First-principles data

| Compound | Symmetry | System | Method | Remark | Result |
|---|---|---|---|---|---|
| adsorbed layer of carbon atoms on the Si termination of C49-TiSi₂(021) (lattice constants a < c < b) | - | 1.36 nm² of surface per periodic cell | RPBE//rev-vdW-DF2 | not checked against measurements; the surface itself rearranges | mean formation energy per adsorbate (9.6 per nm², against CH4(g) and H2(g)) 2.28 eV; mean formation energy per adsorbate (11.1 per nm², against CH4(g) and H2(g)) 2.36 eV |
| freestanding ZrO₂ membrane with (100) faces and 6 cation layers, derived from the monoclinic P21/c polymorph | - | 2 N substituted for 3 O, 1× per 28 Å² surface cell on each side | r²SCAN+rVV10 | not checked against measurements | mean bond length of N bound to 4 cations (inside the film) 2.11 Å; mean Bader charge of N bound to 4 cations (inside the film) -1.58 e |
| α-cristobalite SiO₂(101) surface with 4.9 single silanols/nm² | - | etch step (*O)SiF3 + H2O(g) → *OH + SiF3(OH)(g) (H2O breaking the last Si-O back bond), computational cell spanning 1.63 nm² in the surface plane | r²SCAN+rVV10 | - | zero-point correction to the activation barrier (from the adsorbed state) -0.10 eV; zero-point correction to the transition-state energy (relative to the separated reactants) 0.01 eV; zero-point correction to the adsorption energy before reaction 0.11 eV; zero-point correction to the reaction energy (from the separated reactants to the separated products) 0.03 eV |
| amorphous mixed oxide of indium, gallium and zinc in the atomic proportions 2:1:2 | - | O atom (bonded to 2 In and 1 Ga; to 2 In, 1 Ga and 1 Zn without the defect; 3.73 Å from the defect) at interstitial H (charge -1; as H on metal; nearest metals Zn at 1.8 Å, In at 1.8 Å, Zn at 3.0 Å, Ga at 3.0 Å and In at 3.0 Å) | HSE06 on r²SCAN geometries | such values missed their lab check; a learned potential made the glass; usually not the lowest form at this charge; includes a lasting rearrangement of the glass | quadrupole coupling C_Q of ¹⁷O -4.19 MHz |
| gas-phase dissociation Ru(allyl)Cl(CO)⁻ → RuCl(CO)⁻ + allyl | - | - | ωB97M-V//ωB97X-D3(BJ) | not checked against measurements | dissociation energy at 0 K 2.45 eV |
| Cu at the Σ3(111)[1-10] coherent twin boundary in fcc Ir | - | 1.3 solute atoms/nm² | DFT-r2SCAN | this method missed its lab check | segregation energy from its most stable site in bulk Ir (negative if bound) (most stable site) -0.22 eV |
| amorphous InGaZnO₄ with 6.9 OH per 100 Å² of surface | - | reaction OH* + BuSH → SBu* + H2O (BuSH = butanethiol), cell footprint 1.16 nm² | ωB97M-V//r²SCAN+rVV10 | r2SCAN+rVV10 missed its lab check on barriers; one patch of a glass that a learned potential made; the slab has a lower form | activation barrier (from the adsorbed state) 0.41 eV; transition-state energy (relative to the separated reactants) -0.53 eV |
| 2-atom Ir nanocluster on Mo(110) with O occupying threefold hollows in a (2×1) superstructure at 50% of a monolayer | - | putative ground state, reactive adsorption included | DFT-PBEsol | the same calculation in r2SCAN+rVV10 missed its lab check; it reacts with the surface, and a lower structure may well be missing | binding energy per atom against isolated adatoms (positive if bound) 0.65 eV; energy per atom relative to the bulk metal 1.10 eV; binding energy per atom against free atoms (positive if bound) 7.28 eV |
| polar orthorhombic (Pca21) HfO2 with Sn on 18.8% of the cation sites | - | stress-free, one quasi-random Hf26Sn6O64 cell, uniform polarization reversal through the tetragonal structure | DFT (LDA) | not checked against measurements; the tetragonal structure is distorted | switching barrier 65.5 meV per formula unit; energy of the reversed state relative to the start, with the dopants left in place 1.1 meV per formula unit; spontaneous polarization (half the charge switched along c) 52.3 μC/cm² |
| •Si≡N3 defect near the interface of Si₃N₄ on polar-face GaN | - | 1.0 Å into the amorphous Si3N4 from interface 2, the N face, (000-1), of GaN against Si3N4, total charge 0, reaction: Si-H + H′2 → Si-H′ + HH′ | RPBE + transition-state theory with a kT/h prefactor | one path at one site in one model; not checked against measurements | log10 of the zero-point-corrected forward rate per second (at 125 °C) -7.0; log10 of the zero-point-corrected forward rate per second (at 400 °C) 1.4; log10 of the zero-point-corrected reverse rate per second (at 125 °C) -16.5; log10 of the zero-point-corrected reverse rate per second (at 400 °C) -4.3 |
| Si vacancy near the SiO₂/Si(001) interface (model 3) | - | 8.8 Å into Si from interface 2, 4-fold Si-coordinated site | TASK | one site in one model; a nearby site is lower; a lower state of another sort isn't counted; the defect moves or rebonds away from this site; the carrier is trapped on other atoms nearby; the same calculation in HSE06 missed its lab check | effective correlation energy U (charge -1) 0.39 eV |
| gaseous SeI3 | - | name: selenium triiodide | ωB97M-V without VV10//ωB97X-D3(BJ) | not checked against measurements | mean static electronic polarizability 24.2 Å³ |
| VCl₄ + Al(CH₃)₃ → V(CH₃)Cl₃ + Al(CH₃)₂Cl (gas-phase ligand exchange) | - | - | PW6B95-D3(BJ)//ωB97X-D3(BJ) | not checked against measurements | reaction enthalpy at 298 K -48.3 kJ/mol |
| Si substituting for Al at the coincidence interface of Al3Sc(111) with Ta-terminated WC-type TaN(0001) | - | one solute atom per 0.87 nm², matched at 1:4 surface cells, rotated by 0°, TaN strained by -1.6% and -1.6% | DFT-PBEsol | not checked against measurements; an idealized interface, with no sites tried inside the TaN | segregation energy from a substitutional site in bulk Al3Sc (negative if bound) (most stable site) -0.30 eV |
| tetragonal WSi₂ (tungsten disilicide) | No. 139 | copper on the tungsten sublattice at the (110) stacking fault, displacement vector 1/4[1-11] | DFT-r2SCAN | - | Bader charge of Cu (on the site nearest the fault plane) 0.00 e; distance from Cu to its nearest atom (on the site nearest the fault plane) 2.386 Å; Bader charge of Cu (far from the fault) 0.07 e; distance from Cu to its nearest atom (far from the fault) 2.604 Å; relaxation volume (far from the fault) 0.2 Å³ |
| addition reaction OsO₄ + SiH₄ → OsO₂(SiH₃O)(OH) in the gas phase | - | - | PBE0-D3(BJ)//ωB97X-D3(BJ) | not checked against measurements | reaction enthalpy at 298 K -192.9 kJ/mol |
| amorphous In-Ga oxide (In:Ga = 1:1) | - | O atom (bonded to 3 In and 1 Ga; 2.93 Å from the defect) at interstitial H (charge +1; as a hydroxyl; nearest metals Ga at 2.5 Å, Ga at 2.6 Å, In at 2.7 Å, In at 3.0 Å and In at 3.0 Å) | LAK on r²SCAN geometries | such values missed their lab check; a learned potential made the glass | quadrupole coupling C_Q of ¹⁷O 2.94 MHz |
| gaseous XeF | - | name: xenon monofluoride | r²SCAN-D4//ωB97X-D3(BJ) | not checked against measurements | vertical ionization energy 11.91 eV; adiabatic ionization energy 10.72 eV; vertical electron affinity 2.70 eV; adiabatic electron affinity (the anion is in loosely held pieces) 3.07 eV; anion vertical detachment energy (the anion is in loosely held pieces) 3.34 eV |
| Al in place of one Ni atom 1.7 Å below the ferromagnetic Ni(100) surface | - | - | rev-vdW-DF2 | - | height of Al above the clean surface's top atoms -1.69 Å; displacement of Al from the lattice site 0.00 Å; distance from Al to the nearest Ni 2.46 Å; Bader charge of Al 1.97 e; change in the slab's magnetic moment -2.5 μB; largest displacement of a host atom 0.04 Å |
| clean (0001) surface of ruthenium | - | surface Ru atom (bonded to 9 Ru, and to O of the adsorbate; level with the adsorbate-free surface's top heavy atom) beside reacted SOCl2 (split into OS (on Ru) and 2 × Cl (on Ru)), adsorbed at a surface density of 0.99 × 10¹⁴ per cm² | r²SCAN ΔSCF on r²SCAN+rVV10 geometries | other products may be lower | core-level Ru 3d5/2 binding energy (from the Fermi level, calibrated to one measured line) 279.92 eV; core-level Ru 3d5/2 binding-energy shift (relative to the substrate's own line) -0.08 eV; initial-state part of the Ru 3d5/2 shift (relative to the substrate's own line) -0.01 eV; final-state (screening) part of the Ru 3d5/2 shift (relative to the substrate's own line) -0.07 eV |
| unsupported (001) nanosheet comprising 6 cationic layers of antipolar Pbca-HfO₂ | - | indexed in a 10.0 × 5.2 × 5.0 Å basis, double-sided H₂O adsorption, 2 per side per 52 Å² cell | r²SCAN+rVV10 | not checked against measurements; sensitive to the arrangement of H | change from the bulk in the spacing between cation layers 1 and 2 (counted from the face with the higher vacuum level) -9.2 %; change from the bulk in the spacing between cation layers 2 and 3 (counted from the face with the higher vacuum level) 2.5 %; change from the bulk in the spacing between cation layers 3 and 4 (counted from the face with the higher vacuum level) 0.4 %; change from the bulk in the spacing between cation layers 4 and 5 (counted from the face with the higher vacuum level) 2.5 %; change from the bulk in the spacing between cation layers 5 and 6 (counted from the face with the higher vacuum level) -9.5 % |
| amorphous SiO2 between W(110) electrodes with 1.8 more O per nm² | - | O atom (bonded to 1 Si at 1.65 Å and 3 W at 2.17 to 2.25 Å; 1.4 Å outside the electrode's outer plane) in a stack | PBEsol ΔSCF on r²SCAN geometries | atoms' shifts narrowly missed their lab check; one small model of the interface; the stack has a lower, rebuilt form; the shift's zero is unsure by a few tenths of an eV | core-level O 1s binding-energy shift (relative to the mean line 3 to 5.5 Å from the metal in the amorphous SiO2) -0.16 eV; initial-state part of the O 1s shift (relative to the mean line 3 to 5.5 Å from the metal in the amorphous SiO2) 1.36 eV; final-state (screening) part of the O 1s shift (relative to the mean line 3 to 5.5 Å from the metal in the amorphous SiO2) -1.52 eV |
| 3C-silicon carbide | - | copper at an interstitial site (Cuᵢ), net charge +1 e | PBEsol (partly with r²SCAN force constants) + T-matrix | not checked against measurements; the defect's scattering is probably a little low; a weak resonance can come from the cell's size | resonant phonon-scattering frequency 4.7 THz |
| near-interface C dangling bond (top-layer C_Si, three C–C back bonds) in model 4 of polar-face 4H-SiC/SiO₂ | - | 0.9 Å into the 4H-SiC from interface 1, the Si face, (0001), of 4H-SiC against SiO2, total charge 0, reaction: C• + H2O → C-OH + H | LC-ωPBE | one path at one site in one model; not checked against measurements | forward barrier 2.55 eV; reverse barrier 1.15 eV; reaction energy (final less initial state) 1.40 eV |